Computed values

1. Al(EtCp)(CH3) adsorbed on Al/Ru-terminated RuAl(110): rev-vdW-DF2 (remark: an adsorbate's ring lies on the surface, and has nearly left its metal; some starts fell apart, so it may be short-lived) closest Al(ads)–Ru(surf) contact 2.52 Å, shortest adsorbate-surface Al-Al bond length 2.61 Å, closest C(ads)–Ru(surf) contact 2.23 Å, closest C(ads)–Al(surf) contact 2.27 Å, longest Al–C bond in the adsorbed species 2.25 Å, longest C-C bond length in the adsorbate 1.53 Å